Computed values

- AlGeTe$_{3}$ in Cmc2$_{1}$: rev-vdW-DF2 near-Fermi-level density of states (DOS, window half-width ≈ 0.2 eV) 0.458 states/eV per atom
- NbW$_{2}$Mo$_{4}$ in Fmmm: DFT-PBEsol near-Fermi-level density of states (DOS, window half-width ≈ 0.2 eV) 0.476 states/eV per atom
- W (tungsten) in Pm$\bar{3}$n: hybrid DFT (HSE06) (remark: doubtful) near-Fermi-level density of states (DOS, window half-width ≈ 0.2 eV) 0.239 states/eV per atom
- Zr2NiSi2 in C2/m: EV93 near-Fermi-level density of states (DOS, window half-width ≈ 0.2 eV) 0.591 states/eV per atom